Simulation summary

When the breaking of the Al-N bond in a cluster model of AlN, Al(NH2)2(NH3)-NHAl(NH2)2(NH3), on reaction with F⁻ in the aqueous phase (1 M etchant, 3 more waters treated explicitly, bond from the metal to the incoming group forms first) is calculated with r2SCAN-D4/SMD//B3LYP-D4 (remark: this method missed its lab check; includes the metal's uptake of water; the metal may hold too few waters; forms with a further bridge, which can be much lower, were left out), the Gibbs energy of the product complex relative to the separated reactants (25 °C) is -138.6 kJ/mol.
We ran RPBE on a single Co adatom on the Cu(111) surface alloy with 25 at.% Zr in the outermost layer (remark: the same calculation in r2SCAN+rVV10 missed its lab check on metal adatoms; the adatom is metastable, as it's lower once it enters or rearranges the surface; functionals disagree on its spin; the added element's arrangement is assumed) and found that its adsorption energy from the free atom (negative if bound) is -2.989 eV.
We ran ωB97M-V/SMD//B3LYP-D4 with no outer waters and a literature proton hydration energy on the aqueous equilibrium [Cd(C3H3O4)(H2O)5]⁺ + H2O ⇌ [Cd(C3H2O4)(H2O)6] + H⁺ (ligand, in any protonation state: malonate) (remark: this method missed its lab check; the method's mean absolute error on like measurements is 4.1 log units) and found that its pKa at 25 °C is 5.8 and its standard Gibbs energy of reaction at 25 °C is 33.3 kJ/mol.
When the reaction CH4(g) + H* → CH3* + H2(g) (exchange with a surface group; the two bonds swap partners) at a surface Si atom on SiC (4H polytype, (11-20) face, H-covered) (1.07 nm² supercell) is calculated with r2SCAN+rVV10 (remark: not checked against measurements), the adsorption energy before reaction (negative if bound) is -0.13 eV, the reaction energy (from the separated reactants to the separated products) is 0.30 eV, the reaction energy (from the separated reactants to the adsorbed products, before desorption) is 0.26 eV and the desorption energy of the gaseous product is 0.04 eV.
We ran r2SCAN+rVV10 on wurtzite GaN co-doped with Zn (4.17% of cation sites) and Sn (4.17% of cation sites) (stress-free, one Ga44Zn2Sn2N48 SQS, most favourable unconstrained ferroelectric reversal path identified in a cell of 48 f.u.) and found that its volume per cation site (at the transition state) is 23.51 Å³, its c/a ratio (at the transition state) is 1.646 and its calculated band gap (at the transition state) is 1.96 eV.
When an N atom (bonded to 2 C and Hf, and to Hf of the surface; one of 2 alike) of intact adsorbed HfCp(NMe2)3 on F-terminated amorphous HfO2 (6.7 F nm⁻²) (θ = 0.84 nm⁻²) is calculated with HSE06 ΔSCF on r2SCAN+rVV10 geometries (remark: its lab check passed, but had no case like this; one small patch, and a learned potential made the glass; the surface is metastable, as it has a lower form), the core-level N 1s binding energy (from the vacuum level of the adsorbate-free surface, calibrated to one measured line) is 404.01 eV.
When the step Mo((CH3)3CN)2(N(CH3)2)2* ⟶ Mo((CH3)3CN)(N(CH3)2)2* + (CH3)3CN* over Mo(321) bearing 9.0 × 10¹⁴ NH cm⁻² (surface cell area 1.67 nm²) is calculated with RPBE//rev-vdW-DF2 (remark: the barrier may be far too high, as the path may not begin at the reactant's lowest pose; the layer rearranges into a higher form than its reference, and a lower one may exist; the search may have missed a lower arrangement of the layer; DFT didn't follow the whole path; the clean surface's value is doubtful), the energy of the transition state less that on the clean surface, both relative to the gas is 4.19 eV.
When the recoil ejection of NH3 from the surface of (100)-oriented TiN with 8.4 × 10¹⁴ hydrogen atoms/cm² added to its bare surface (outward momentum normal to the surface imparted to the entire NH3 moiety, attached via 1 N–Ti bond with its N lying 0.65 Å beneath the topmost atom, 0.71 nm² simulation cell, 0 K) is calculated with r²SCAN, the length of its N-Ti bond to the surface (before the kick) is 2.22 Å, the mean N-H bond length within the group (before the kick) is 1.03 Å, the total Bader charge of the group (before the kick) is 0.02 e, the Bader charge of the kicked N (before the kick) is -1.34 e and the mean Bader charge of the Ti bonded to it (before the kick) is 1.77 e.
When the reaction WH2Cp2* + H* → WHCp2* + H2* on W(110) is calculated with optB88-vdW//rev-vdW-DF2 (remark: the same calculation in rev-vdW-DF2 missed its lab check; an adsorbate's ring lies on the surface, and has nearly left its metal; the barrier may be far too high, as the path may not begin at the reactant's lowest pose), the activation barrier from the separately adsorbed reactants is 1.88 eV.
We ran HSE06-D3(BJ)//r2SCAN+rVV10 on the ligand transfer F* + Al(CH3)3 → CH3* + AlF(CH3)2, which hands CH3 to a top In atom (originally bonded to 3 O and 3 F; already with 2 CH3 in place of as many F; already 2.7 Å from its original site) on In2O3(111) (bixbyite, Ia-3, fluorinated surface, 3.4 F/nm²) (1.78 nm² surface cell) (remark: r2SCAN+rVV10 missed its lab check on barriers; a higher saddle may lie on the way; other bonds change too) and found that its reverse barrier (from the adsorbed products) is 2.42 eV.
We ran PBEsol on rescaled r2SCAN geometries on the Ti-S pair (Ti on Ru's site and S on Ru's site) in Ru (ruthenium) (space group P63/mmc, no. 194) (96-site cell, d_pair = 2.67 Å, site-to-site distance 2.65 Å, 2 host neighbors in common) (remark: the same calculation in r2SCAN missed its lab check on indium's pairs in Cu and Ag) and found that its binding energy (positive if they attract) is 0.328 eV.
When polar orthorhombic ZrO2 whose cation sites are 6.25% La and 6.25% Sc, with 3.12% of the O sites vacant to compensate (mechanically free, single SQS configuration Zr28La2Sc2O62, uniform polarization flip, spacer layers turn polar and polar layers turn into spacers) is calculated with HSE06 on r2SCAN+rVV10 geometries (remark: a more distorted form of the stress-free polar phase is lower; includes an atom's hop to another site), the calculated band gap (at the transition state) is 5.32 eV.
We ran r2SCAN on HSE06 geometries on a Si substitutional on B in c-boron nitride (charge 0, spin 1/2, about C3v symmetry, nucleus: Si with 4 N at 1.68 to 1.69 Å, part of the defect and with the most spin) (remark: this charge is never the stable one; the cell is far too small for this state) and found that its net spin on the atom (in its Voronoi cell) is 0.038 electrons.
We ran r2SCAN+rVV10 on wurtzite AlN co-doped with Be (25% of cation sites) and Ti (25% of cation sites) (0 GPa, Al24Be12Ti12N48 quasirandom supercell, single configuration) and found that its mean bond length of Be is 1.778 Å and its mean bond length of Ti is 1.922 Å.
We ran rev-vdW-DF2 on the reaction Si3H8* → SiH3SiHSiH3* + H* on Si-terminated MnP-type RhSi(011) (axes b < a < c) precovered with 4.4 PF3 per nm² (surface cell area 1.58 nm²) (remark: not checked against measurements; it may split as it lands; an adsorbed state may be short-lived) and found that its reaction energy (each species adsorbed separately) is 0.15 eV.
When gaseous Ti(MeCp)Cl3 (name: trichloro(methylcyclopentadienyl)titanium) is calculated with G0W0@ωB97X-D3(BJ)//ωB97X-D3(BJ) (remark: not checked against measurements), the binding energy of occupied level 13 (counted from the highest, with levels of like energy grouped) is 15.4 eV, the binding energy of occupied level 14 (counted from the highest, with levels of like energy grouped) is 17.7 eV, the binding energy of occupied level 15 (counted from the highest, with levels of like energy grouped) is 18.7 eV, the binding energy of occupied level 16 (counted from the highest, with levels of like energy grouped) is 19.1 eV, the binding energy of occupied level 17 (counted from the highest, with levels of like energy grouped) is 22.3 eV and the binding energy of occupied level 18 (counted from the highest, with levels of like energy grouped) is 23.6 eV.
When aqueous Si-N acid hydrolysis of Si(NHSiH3)(NH2)2-NH2 (SiN cluster model) with H3O⁺ (associative attack at 1 molar etchant, with 3 more water molecules included explicitly) is calculated with ωB97M-V/SMD//B3LYP-D4 (remark: this method missed its lab check), the electronic energy of the second intermediate relative to the separated reactants (adduct) is -95.5 kJ/mol and the electronic energy of the third intermediate relative to the separated reactants (adduct) is -85.1 kJ/mol.
When antimony cluster (n = 5) on a bare TaN(100) substrate in the distorted cubic phase (most stable configuration found, no reaction with the surface) is calculated with RPBE (remark: the same calculation in r2SCAN+rVV10 missed its lab check; a larger cell may hold a lower, longer shape; a soft, vacancy-free slab, unlike the real crystal), the binding energy per atom against isolated adatoms (positive if bound) is 0.44 eV and the energy to detach one atom as an isolated adatom is 0.17 eV.
When the etch step (*Si)2(*SiH)GeF + HF(g) → (*Si)2GeF2 + *SiH2 (HF breaking the Ge-Si dimer bond) on Si0.5Ge0.5(100)-(2×1), with one H on each dimer atom (at a site where one Ge atom starts bonded to F at 1.76, Si at 2.40, Si at 2.41, Si at 2.45 Å, 1.22 nm² cell) is calculated with transition-state theory on r2SCAN+rVV10 (remark: this method missed its lab check on barriers; one random arrangement of the alloy), the log10 of the rate constant of crossing the barrier in s⁻¹ (from the adsorbed state, 25 °C) is -13.5, the log10 of the rate constant of crossing the barrier in s⁻¹ (from the adsorbed state, 250 °C) is -2.2 and the log10 of the rate constant of crossing the barrier in s⁻¹ (from the adsorbed state, 600 °C) is 3.8.
When a Ga atom (bonded to 4 O; 3.85 Å from the defect) at an O vacancy holding one H (charge -1; as H on metal; the missing O was bonded to 1 Ga and 3 Zn; nearest metals Zn at 1.6 Å, Zn at 2.2 Å, Zn at 2.2 Å, Ga at 2.3 Å and Zn at 3.3 Å) in amorphous Ga-Zn oxide (Ga:Zn = 1:5) is calculated with r²SCAN (remark: not checked against measurements; a learned potential made the glass; it may ionize in a larger cell; metals trap two of the electrons, and in HSE06 such forms are almost never as stable as charge +1; without the cell's charged background, about 0.2 eV higher per unit of positive charge; with the core hole its sign may differ), the initial-state Ga 1s binding-energy shift (relative to its element's mean in the defect-free film) is -0.18 eV and the initial-state Ga 1s binding-energy shift (relative to the same atom without the defect) is 0.35 eV.
When dissolved Be in Ta4N5 (space group I4/m, no. 87) (chemical potentials bounded by the elemental phases or spontaneous vacancy formation, competing compounds not considered) is calculated with r²SCAN (remark: not checked against measurements; this route is in doubt), the equilibrium activation energy of diffusion as an interstitial, from its most stable site (Ta-rich) is 4.58 eV and the equilibrium activation energy of diffusion as an interstitial, from its most stable site (N-rich) is 6.20 eV.
We ran HISS on near-interface N vacancy in Si3N4/Si(001) (0.3 Å into the a-Si3N4 from interface 1) (remark: one site in one model; shallow levels aren't counted; the defect moves or rebonds away from this site) and found that its stable charge across the gap of Si is 1 e.
We ran HSE06 on Mg on Zn's site next to N on O's site in InGaZnO4 (space group P2/m) (with its cations ordered, on the O site with 2 Ga + 2 Zn neighbours at a mean 1.99 Å, net spin 2 μB at charge +3 and 1 μB at charge +2, in a metastable form at charge +3) (remark: one charge is never the lowest (negative U); the pair isn't bound at some charges; such barriers missed their lab check, and real ones can be far lower) and found that its Marcus capture barrier (electron capture at charge +3) is 0.11 eV, its classical capture barrier from the configuration-coordinate curves (hole capture at charge +2) is 0.07 eV and its Marcus capture barrier (hole capture at charge +2) is 0.07 eV.
We ran RPBE on r2SCAN+rVV10 geometries on a ferroelectric Pca2_1 Hf0.5Zr0.5O2(001) film sandwiched between O-terminated RuO2(100) electrodes under short-circuit conditions (8 cation planes thick, ordered alloy, rutile RuO2 strained to fit the film, abrupt single-domain model, polarization counted from cubic fluorite, with 1/2 O added for each outermost cation at its top interface) (remark: not checked against measurements; sensitive to spin) and found that its difference between the polarities in the two interfaces' mean electron barrier (polarized up minus down) is 0.63 eV.